According to EV93, the (110) surface of Ga2AsBi [I-42d] (6.4 Å film) has a VBM depth below vacuum of 4.08 eV.
At the vdW-DF3-opt1 level, a two-dimensional (2D) nanosheet of NiSe2 (nickel diselenide) shows a VBM depth below vacuum of 5.08 eV.
At the LDA level, the (100) surface of Cd3Zn2SeTe4 [I-4m2] (4.4 Å film) shows a VBM depth below vacuum of 5.50 eV.
At the HSE12 level, the (001) surface of LiCaSb [Pnma] (4.1 Å film) shows a VBM depth below vacuum of 3.71 eV.
According to TASK, the (010) surface plane of Cl2 K1 [C2/m, #12] (6.5 Å thick film) has a VBM depth below vacuum of 5.88 eV.
At the r2SCAN level, the (101) surface plane of Br4 Cl2 Mn1 Tl2 [I4/mmm, #139] (11.4 Å thick film) shows a VBM depth below vacuum of 6.80 eV.
At the PBEsol level, the (100) surface plane of Ag1 Ba1 F1 S1 [P4/nmm, #129] (4.2 Å thick film) shows a VBM depth below vacuum of 4.19 eV.
At the LDA level, a two-dimensional (2D) nanosheet of Re2 S3 Se1 [P-1, #2] (2-layer) shows a VBM depth below vacuum of 5.93 eV.
According to PBEsol, the (10-10) surface plane of Ac1 H1 O1 [R-3m, #166] (4.8 Å thick film) has a VBM depth below vacuum of 3.70 eV.
According to r2SCAN, the (11-20) surface plane of Al3 In1 P2 Sb2 [R3m, #160] (10.5 Å thick film) has a VBM depth below vacuum of 5.27 eV.
At the TM level, the (100) surface plane of Ca1 I4 Tl2 [C2/m, #12] (13.0 Å thick film) (remark: doubtful: the cells may differ in a second way, such as a distortion that only some of them made, so their differences needn't come from the stated change) shows a VBM depth below vacuum of 5.89 eV.
According to SCAN+rVV10, the (11-20) surface plane of Mg1 Pb1 S1 Se1 [P-6m2, #187] (4.0 Å thick film) has a VBM depth below vacuum of 5.59 eV.
According to HSE06, the (100) surface plane of Hg3 Te5 Zn2 [C2, #5] (20.0 Å thick film) has a VBM depth below vacuum of 5.72 eV.
According to r2SCAN+rVV10, the (100) surface of Ca2PtO4 [Pbam] (5.7 Å film) has a VBM depth below vacuum of 4.11 eV.
According to r2SCAN, the (100) surface plane of Ba1 N1 O1 Y1 [Pca2_1, #29] (10.7 Å thick film) has a VBM depth below vacuum of 2.69 eV.
According to LDA, the (100) surface of MgAg2GeO4 [I-4] (5.0 Å film) has a VBM depth below vacuum of 5.84 eV.